According to PBE, MoAl2 (P4/mmm) (-0.75% biaxial strain in the (001) plane) has a frequency of the lowest Γ-point optical mode (negative values denote imaginary frequencies) of 153.5 cm⁻¹.